Simulation summary

## CaZn2(AsO4)2 (P-1)
r2SCAN results
electron density of states mass: 0.43 m_e
effective density of conduction states at 300 K: 7e+18 per cm³
distance to the next conduction band: 1.82 eV
hole mass: 9.0 m_e
hole density of states mass: 9.5 m_e
effective density of valence states at 300 K: 7.3e+20 per cm³

## Cs4Au2BiSb (Amm2)
r2SCAN+rVV10 results
electron density of states mass: 1.4 m_e
effective density of conduction states at 300 K: 4.3e+19 per cm³
distance to the next conduction band: 0.59 eV
hole mass: 1.8 m_e
hole density of states mass: 1.9 m_e
effective density of valence states at 300 K: 6.4e+19 per cm³

## Li3SrOsN3 (R-3)
r2SCAN results
electron density of states mass: 2.5 m_e
effective density of conduction states at 300 K: 9.7e+19 per cm³
distance to the next conduction band of its spin: 0.01 eV
hole mass: 2.8 m_e
hole density of states mass: 3.8 m_e
effective density of valence states at 300 K: 1.9e+20 per cm³

## La5YN6 (C2/m)
r2SCAN results
electron density of states mass: 0.61 m_e
effective density of conduction states at 300 K: 1.2e+19 per cm³
distance to the next conduction band: 0.98 eV
hole mass: 0.70 m_e
hole density of states mass: 1.5 m_e
effective density of valence states at 300 K: 4.6e+19 per cm³

## MgZn7O8 (Cm)
r2SCAN results
electron density of states mass: 0.23 m_e
effective density of conduction states at 300 K: 2.7e+18 per cm³
distance to the next conduction band: 4.45 eV
hole mass: 2.1 m_e
hole density of states mass: 3.1 m_e
effective density of valence states at 300 K: 1.4e+20 per cm³

## Na3CmCl6 (R3)
r2SCAN+rVV10 results
electron density of states mass: 27 m_e
effective density of conduction states at 300 K: 3.5e+21 per cm³
distance to the next conduction band of its spin: 0.11 eV
distance to the conduction bottom of the other spin: 1.27 eV
hole mass: 4.7 m_e
hole density of states mass: 3.3 m_e

## FrYSe4 (P4/nbm)
r2SCAN+rVV10 results
electron density of states mass: 1.8 m_e
effective density of conduction states at 300 K: 6.3e+19 per cm³
distance to the next conduction band: 0.33 eV
hole mass: 0.46 m_e
hole density of states mass: 1.2 m_e
effective density of valence states at 300 K: 3.2e+19 per cm³

## Rb2LiPO4 (Cmc2_1)
r2SCAN results
electron density of states mass: 0.47 m_e
effective density of conduction states at 300 K: 8e+18 per cm³
distance to the next conduction band: 1.95 eV
hole mass: 5.7 m_e
hole density of states mass: 8.2 m_e
effective density of valence states at 300 K: 5.9e+20 per cm³

## Rb3Tl3SnO8 (R-3m)
r2SCAN results
electron density of states mass: 0.34 m_e
effective density of conduction states at 300 K: 4.9e+18 per cm³
distance to the next conduction band: 2.29 eV
hole mass: 2.2 m_e
hole density of states mass: 2.4 m_e
effective density of valence states at 300 K: 9.1e+19 per cm³

## AgGeF5 (C2/c)
r2SCAN results
electron density of states mass: 0.55 m_e
effective density of conduction states at 300 K: 1e+19 per cm³
distance to the next conduction band: 3.52 eV
hole mass: 27 m_e
hole density of states mass: 28 m_e
effective density of valence states at 300 K: 3.7e+21 per cm³

## Cs2LiTlCl6 (Fm-3m)
r2SCAN+rVV10 results
electron density of states mass: 0.48 m_e
effective density of conduction states at 300 K: 8.3e+18 per cm³
distance to the next conduction band: 4.66 eV
hole mass: 2.4 m_e
hole density of states mass: 8.4 m_e
effective density of valence states at 300 K: 6.1e+20 per cm³

## C8H4Br3N (P2_1/c)
r2SCAN+rVV10 results
electron density of states mass: 10 m_e
effective density of conduction states at 300 K: 8e+20 per cm³
distance to the next conduction band: 0.00 eV
hole mass: 11 m_e
hole density of states mass: 12 m_e
effective density of valence states at 300 K: 1e+21 per cm³

## Mg30ZnMnO32 (P4/mmm)
r2SCAN+U results
electron density of states mass: 0.24 m_e
effective density of conduction states at 300 K: 3e+18 per cm³
distance to the next conduction band of its spin: 1.05 eV
distance to the conduction bottom of the other spin: 0.08 eV
hole mass: 3.5 m_e
hole density of states mass: 3.9 m_e

## RbTlBeF4 (P2_1/m)
r2SCAN results
electron density of states mass: 1.4 m_e
effective density of conduction states at 300 K: 4.2e+19 per cm³
distance to the next conduction band: 0.81 eV
hole mass: 3.9 m_e
hole density of states mass: 9.8 m_e
effective density of valence states at 300 K: 7.7e+20 per cm³

## RbMgZnCl5 (C2/c)
r2SCAN+rVV10 results
electron density of states mass: 0.43 m_e
effective density of conduction states at 300 K: 7e+18 per cm³
distance to the next conduction band: 0.78 eV
hole mass: 4.6 m_e
hole density of states mass: 8.1 m_e
effective density of valence states at 300 K: 5.8e+20 per cm³

## MgMn4Si8O22 (P1)
r2SCAN+U results
electron density of states mass: 11 m_e
effective density of conduction states at 300 K: 8.8e+20 per cm³
distance to the next conduction band of its spin: 0.03 eV
hole mass: 9.4 m_e
hole density of states mass: 9.8 m_e
effective density of valence states at 300 K: 7.7e+20 per cm³

## C16H22Br2N2 (P-1)
r2SCAN+rVV10 results
electron density of states mass: 9.4 m_e
effective density of conduction states at 300 K: 7.2e+20 per cm³
distance to the next conduction band: 0.01 eV
hole mass: 5.2 m_e
hole density of states mass: 5.2 m_e
effective density of valence states at 300 K: 3e+20 per cm³

## RbK2DyV2O8 (P-3m1)
r2SCAN results
electron density of states mass: 2.7 m_e
effective density of conduction states at 300 K: 1.1e+20 per cm³
distance to the next conduction band: 0.00 eV
hole mass: 3.6 m_e
hole density of states mass: 10 m_e
effective density of valence states at 300 K: 8e+20 per cm³

## K3LiPu2Se6 (C2/m)
r2SCAN+rVV10 results
electron density of states mass: 8.6 m_e
effective density of conduction states at 300 K: 6.3e+20 per cm³
distance to the next conduction band of its spin: 0.01 eV
distance to the conduction bottom of the other spin: 1.63 eV
hole mass: 8.6 m_e
hole density of states mass: 7.8 m_e

## CsAlP2Se6S (C2)
r2SCAN+rVV10 results
electron density of states mass: 1.3 m_e
effective density of conduction states at 300 K: 3.5e+19 per cm³
distance to the next conduction band: 0.53 eV
hole mass: 1.2 m_e
hole density of states mass: 2.2 m_e
effective density of valence states at 300 K: 8.2e+19 per cm³

## RbKHfO3 (C2/c)
r2SCAN results
electron density of states mass: 0.47 m_e
effective density of conduction states at 300 K: 8.1e+18 per cm³
distance to the next conduction band: 1.77 eV
hole mass: 3.6 m_e
hole density of states mass: 5.8 m_e
effective density of valence states at 300 K: 3.5e+20 per cm³

## Hg2AsCl2 (C2/m)
r2SCAN+rVV10 results
electron density of states mass: 0.48 m_e
effective density of conduction states at 300 K: 8.3e+18 per cm³
distance to the next conduction band: 0.59 eV
hole mass: 1.4 m_e
hole density of states mass: 2.3 m_e
effective density of valence states at 300 K: 8.5e+19 per cm³

## Li3Pm2YS6 (C2/m)
r2SCAN results
electron density of states mass: 1.2 m_e
effective density of conduction states at 300 K: 3.3e+19 per cm³
distance to the next conduction band: 0.54 eV
hole mass: 0.97 m_e
hole density of states mass: 2.3 m_e
effective density of valence states at 300 K: 8.9e+19 per cm³

## Na3InF6 (sodium hexafluoroindate) (R-3)
r2SCAN results
electron density of states mass: 0.62 m_e
effective density of conduction states at 300 K: 1.2e+19 per cm³
distance to the next conduction band: 4.70 eV
hole mass: 18 m_e
hole density of states mass: 28 m_e
effective density of valence states at 300 K: 3.8e+21 per cm³

## NaLiZnS2 (P3m1)
r2SCAN results
electron density of states mass: 0.25 m_e
effective density of conduction states at 300 K: 3.1e+18 per cm³
distance to the next conduction band: 3.00 eV
hole mass: 1.7 m_e
hole density of states mass: 3.2 m_e
effective density of valence states at 300 K: 1.5e+20 per cm³

## Ba3Al2UO8 (P-3m1)
r2SCAN+U results
electron density of states mass: 17 m_e
effective density of conduction states at 300 K: 1.8e+21 per cm³
distance to the next conduction band of its spin: 0.00 eV
distance to the conduction bottom of the other spin: 0.61 eV
hole mass: 6.9 m_e
hole density of states mass: 4.6 m_e

## AgAlP2O7 (P21/c)
r2SCAN results
electron density of states mass: 0.56 m_e
effective density of conduction states at 300 K: 1e+19 per cm³
distance to the next conduction band: 1.14 eV
hole mass: 25 m_e
hole density of states mass: 21 m_e
effective density of valence states at 300 K: 2.4e+21 per cm³

## C16H16N2 (P2_1/c)
r2SCAN+rVV10 results
electron density of states mass: 5.5 m_e
effective density of conduction states at 300 K: 3.2e+20 per cm³
distance to the next conduction band: 0.00 eV
hole mass: 3.1 m_e
hole density of states mass: 5.8 m_e
effective density of valence states at 300 K: 3.5e+20 per cm³

## Ba4PdP2 (I-42d)
r2SCAN+rVV10 results
electron density of states mass: 1.1 m_e
effective density of conduction states at 300 K: 2.8e+19 per cm³
distance to the next conduction band: 0.68 eV
hole mass: 0.34 m_e
hole density of states mass: 0.65 m_e
effective density of valence states at 300 K: 1.3e+19 per cm³

## Tl2O (R-3m)
r2SCAN+rVV10 results
electron density of states mass: 0.81 m_e
effective density of conduction states at 300 K: 1.8e+19 per cm³
distance to the next conduction band: 0.18 eV
hole mass: 0.39 m_e
hole density of states mass: 3.8 m_e
effective density of valence states at 300 K: 1.8e+20 per cm³

## Y(SeO3)F (P2_1/m)
r2SCAN results
electron density of states mass: 2.2 m_e
effective density of conduction states at 300 K: 8.2e+19 per cm³
distance to the next conduction band: 1.02 eV
hole mass: 2.3 m_e
hole density of states mass: 4.6 m_e
effective density of valence states at 300 K: 2.5e+20 per cm³

## Ni2Co(PO4)2 (P21)
r2SCAN+U results
electron density of states mass: 24 m_e
effective density of conduction states at 300 K: 2.9e+21 per cm³
distance to the next conduction band of its spin: 0.02 eV
hole mass: 16 m_e
hole density of states mass: 14 m_e
effective density of valence states at 300 K: 1.3e+21 per cm³